HSE06-D3//r²SCAN+rVV10 predicts that adsorbed XeF2 on Si(110):H with every surface Si site bearing one H (associative (non-dissociative) adsorption at 0.80 nm⁻²) (remark: not checked against measurements; at best metastable, as a reacted form is lower in r2SCAN+rVV10) has an E_ad (negative values indicate attraction to the surface) of -0.25 eV.